Calculated properties

At the MACE-MPA-0 (machine-learned potential) level, Pt₈Co (space group #139) shows a K_0 of 255 GPa. According to TASK, the (112̄0) surface plane of InCdSbSe (space group #160) (6.7 Å slab) has an ionization potential of 5.23 eV. According to r²SCAN+rVV10, Cd substituting for Ga in zinc-blende GaN (space group F-43m) (1 in 16) has a substitution energy of 3.96 eV. At the r²SCAN level, Nb8NiPt3 (space group I4mm) shows a V/N of 16.8 Å³ per atom. At the r²SCAN level, neutral antisite zirconium on the silver sublattice (ZrAg) (site 2 of 2) in ZrAg₂Cs₂S₃Se (space group #1) (36-atom cell, chemical potentials of the pure elements) shows a defect formation enthalpy ΔH_f of -0.16 eV. At the r²SCAN level, Na₃BrI₂ (space group #71) shows a V/N of 31.3 Å³ per atom. According to v2-sregTM, Ru₃Ir₂Cr (space group #38) has a density of states within about 0.4 eV of the Fermi energy of 0.855 states/eV per atom. At the HSE06 level, In substituting for Ge (6-fold site) in Ta10Ge7 (space group P-31m) (1 in 14) shows a density of states within about 0.4 eV of the Fermi energy of 0.390 states/eV per atom. At the rev-vdW-DF2 level, the (101̄0) surface plane of Al₃Ga₂PdMg₃ (space group #189) (11.9 Å slab) (remark: doubtful: it includes the strain energy of another functional's geometry) shows a surface energy per unit area of 1.06 J m⁻². At the HSE06 level, the (100) surface plane of FeCuCa₂O₃S (space group #129) (7.5 Å slab) (remark: doubtful: it includes the strain energy of another functional's geometry) shows a surface energy per unit area of 0.74 J m⁻². According to WC, the (001) surface plane of SnNa₄Se₄ (space group #114) (3.6 Å slab) (remark: doubtful: it includes the strain energy of another functional's geometry) has a surface energy per unit area of 0.33 J m⁻². At the HSE06 level, a neutral Cu interstitial in Cs2TaOCl5 (space group I4mm) (36-atom cell, from the pure elements) (remark: doubtful: it includes the strain energy of another functional's geometry) shows a defect formation enthalpy ΔH_f of 1.96 eV.